Simulation summary

We ran r2SCAN on the 99Ru nuclear gamma resonance (NGR) spectrum of intermetallic Zr6RuIn (R-3) and found that its isomer shift against Ru metal (Ru) is 0.18 mm/s, its quadrupole coupling (Ru) is -0.06 mm/s, its field gradient Vzz (Ru) is -0.72 ×10²¹ V/m² and its field gradient's asymmetry (Ru) is 0.00.